compound	system	theory	remark	Rh 3d5/2 BE (vs. EF, one-point calibration to experiment) [eV]	ΔEB(Rh 3d5/2) relative to the substrate line [eV]
pristine Rh(111)	surface Rh atom (bonded to H and 9 Rh, and to C of the adsorbate; 0.1 Å above the adsorbate-free surface's top heavy atom) beside reacted GaMe3 (split into CH3Ga (on Rh) and 2 × CH3 (on Rh)), areal coverage of 1.01 per square nanometer	RPBE ΔSCF on r²SCAN+rVV10 geometries	its lab check passed, but had no case like this; other products may be lower	307.06	-0.16